Hf26.5La6.2Si1.7O65.6 glass / r2SCAN+rVV10 (remark: a learned potential made the glass; this method failed its lab check; its conductivities tend to be low) / harmonic (Allen-Feldman) thermal conductivity at 100 K 0.413 W m⁻¹ K⁻¹ / harmonic (Allen-Feldman) thermal conductivity at 150 K 0.561 W m⁻¹ K⁻¹ / harmonic (Allen-Feldman) thermal conductivity at 200 K 0.671 W m⁻¹ K⁻¹ / harmonic (Allen-Feldman) thermal conductivity at 250 K 0.750 W m⁻¹ K⁻¹ / harmonic (Allen-Feldman) thermal conductivity at 400 K 0.875 W m⁻¹ K⁻¹ / harmonic (Allen-Feldman) thermal conductivity at 500 K 0.913 W m⁻¹ K⁻¹
Zr15La14.3Ba5.6Ge2.6O62.4 glass / r2SCAN+rVV10 (remark: a learned potential made the glass; this method failed its lab check; its conductivities tend to be low) / harmonic (Allen-Feldman) thermal conductivity at 600 K 0.779 W m⁻¹ K⁻¹
Sn19.1Zn6.8In6.4Ga5.3O62.5 glass / r2SCAN+rVV10 (remark: a learned potential made the glass; this method failed its lab check; its conductivities tend to be low) / harmonic (Allen-Feldman) thermal conductivity at 600 K 0.929 W m⁻¹ K⁻¹
B24.2Ca19.8O56 glass / r2SCAN+rVV10 (remark: a learned potential made the glass; this method failed its lab check; its conductivities tend to be low) / harmonic (Allen-Feldman) thermal conductivity at 600 K 0.820 W m⁻¹ K⁻¹
amorphous Si61Ba26La13 oxynitride with 13% N / r2SCAN+rVV10 (remark: a learned potential made the glass; this method failed its lab check; its conductivities tend to be low) / harmonic (Allen-Feldman) thermal conductivity at 600 K 0.660 W m⁻¹ K⁻¹
Hf26.6La4.8Si2.7O65.9 glass / r2SCAN+rVV10 (remark: a learned potential made the glass; this method failed its lab check; its conductivities tend to be low) / harmonic (Allen-Feldman) thermal conductivity at 100 K 0.394 W m⁻¹ K⁻¹ / harmonic (Allen-Feldman) thermal conductivity at 150 K 0.533 W m⁻¹ K⁻¹ / harmonic (Allen-Feldman) thermal conductivity at 200 K 0.638 W m⁻¹ K⁻¹ / harmonic (Allen-Feldman) thermal conductivity at 250 K 0.714 W m⁻¹ K⁻¹ / harmonic (Allen-Feldman) thermal conductivity at 400 K 0.836 W m⁻¹ K⁻¹ / harmonic (Allen-Feldman) thermal conductivity at 500 K 0.874 W m⁻¹ K⁻¹
Hf–Al–O–N glass (21.9 at.% Hf, 16.5 at.% Al, 48.1 at.% O and 13.6 at.% N) / r2SCAN+rVV10 (remark: a learned potential made the glass; this method failed its lab check; its conductivities tend to be low) / harmonic (Allen-Feldman) thermal conductivity at 600 K 1.03 W m⁻¹ K⁻¹
GeAsSe glass (atomic ratio Ge:As:Se = 40:26:34) / r2SCAN+rVV10 (remark: a learned potential made the glass; this method failed its lab check; its conductivities tend to be low) / harmonic (Allen-Feldman) thermal conductivity at 100 K 0.179 W m⁻¹ K⁻¹ / harmonic (Allen-Feldman) thermal conductivity at 150 K 0.193 W m⁻¹ K⁻¹ / harmonic (Allen-Feldman) thermal conductivity at 200 K 0.199 W m⁻¹ K⁻¹ / harmonic (Allen-Feldman) thermal conductivity at 250 K 0.202 W m⁻¹ K⁻¹ / harmonic (Allen-Feldman) thermal conductivity at 400 K 0.206 W m⁻¹ K⁻¹ / harmonic (Allen-Feldman) thermal conductivity at 500 K 0.207 W m⁻¹ K⁻¹